Simulation summary

ordered Ta₀.₅Nb₀.₅Se₀.₅S₀.₅Te (space group #156) by r²SCAN+rVV10 → DOS near EF (about ±0.4 eV) 0.699 states/eV per atom
Pb₂CGe (space group #115), substitutional P impurity at the Ge site, 12.5% P doping by WC → DOS near EF (about ±0.4 eV) 0.288 states/eV per atom
211 MAX phase Nb₂AlC, neutral C vacancy defect, 32-atom supercell, referenced to the pure elements by r2SCAN → formation energy E_f 2.65 eV
Au₆CdZrSeS₅ (space group #1) by PBEsol → ΔEf -0.28 eV/atom
4H-metallic silver (0001) surface, 7.3 Å thick layer by r2SCAN → computed band gap 0.00 eV; vs experiment: bulk Ag (phase not stated): band gap = 0 eV (a metal, no gap)
AlSi₂TaO₈ (space group #119) by LDA → total (electronic + ionic) dielectric constant 55.3
InGaO3 (space group Cm), Si substituting for In (6-fold site), 1 in 6 by PET-OMat-S (machine-learned potential) → substitution energy E_sub -1.94 eV
MoFe₂B₄ (001) surface (space group #71), 12.5 Å thick layer by PBEsol → average nearest-neighbour interatomic distance 1.935 Å, film thickness t from the outermost nuclear positions 10.81 Å, minimum atomic pair distance r_min 1.779 Å
Cd₉ZnHg₂S₁₂ (space group #8) by PBE (remark: doubtful: it includes the strain energy of another functional's geometry) → ΔEf -0.59 eV/atom
BiSbSeTe₂ (space group #160), 2D sheet, 2 monolayers by PBE+D3(BJ) → average nearest-neighbour interatomic distance 2.980 Å, height difference Δz between the highest and lowest atoms 17.18 Å, average interlayer spacing 9.850 Å
TiMoSe2Te2 (space group P3m1) by rVV10 → DOS near EF (about ±0.4 eV) 0.441 states/eV per atom
ordered Ge₀.₅Si₀.₅O₂ (space group #4), neutral O vacancy defect (site 1 of 4), 24-atom supercell, referenced to the pure elements by MACE-MPA-0+D3(BJ) (machine-learned potential) → formation energy E_f 3.85 eV
ordered Cd₀.₆Zn₀.₄S₀.₆Se₀.₄ (112̄0) surface (space group #160), 4.1 Å thick layer by PBE → conduction band minimum below the vacuum level 3.65 eV
V₂MoO₈, 2D sheet by PW91 (remark: doubtful) → conduction band minimum below the vacuum level 7.20 eV
In2SeS (space group R3m) by PBEsol+D3(BJ) → computed minimum direct band gap 0.456 eV
plumbous chloride, 2D sheet by LAK → conduction band minimum below the vacuum level 4.03 eV